manganese monoboride in I41/amd, substitutional vanadium on the Mn site, substituted fraction x = 1/16; GGA-PBEsol; energy of substitution: -0.54 eV
Hf3Ti2Se9Te in P3m1, substitutional Ta on the Hf site (site 1 of 3), substituted fraction x = 1/9; DFT-LDA (remark: doubtful: it includes the strain energy of another functional's geometry); energy of substitution: 1.68 eV
hexagonal zirconium monoxide, substitutional In on the Zr site (6-fold site), substituted fraction x = 1/18; SevenNet-0 (machine-learned potential); energy of substitution: 1.92 eV
Mg3Cd2HgS6 in Cm, substitutional Au on the Cd site (site 2 of 2), substituted fraction x = 1/6; GGA-PBEsol; energy of substitution: 2.43 eV
K2ZrTaO6 in Fm-3m, substitutional Sn on the Zr site, substituted fraction x = 1/4; HSE; energy of substitution: 6.04 eV
VRh3 in Pm-3m, substitutional Ti on the vanadium site, substituted fraction x = 1/8; N12 (remark: doubtful: it includes the strain energy of another functional's geometry); energy of substitution: -1.10 eV
Cu3SbTe4 in I-42m, substitutional Zn on the Cu site (site 2 of 2), substituted fraction x = 1/12; rev-vdW-DF2 (remark: doubtful: it includes the strain energy of another functional's geometry); energy of substitution: -0.61 eV
Zr3VIn2C2 in P3m1, B substituting for C (next to 3 V and 3 Zr), 1 in 8; GGA-PBEsol; energy of substitution: 0.65 eV